Computed values

| crystal | case | functional | Ga-N Wiberg bond order (bond to the leaving group) | IAO charge on the central Ga atom [e] | partial charge on the leaving nitrogen from intrinsic atomic orbital analysis [e] |
|---|---|---|---|---|---|
| first intermediate in the aqueous cleavage of the Ga-N bond of Ga(OH)2(H2O)-NHGa(OH)2(H2O) (a cluster model of GaN) by oxalic acid | 3 further explicit waters, etchant at 1 mol/L, a path on which the metal first binds the new group; at this point: with the bond whole and a new group other than water on the metal | ωB97M-V/SMD//B3LYP-D4 | 0.52 | 1.34 | -0.95 |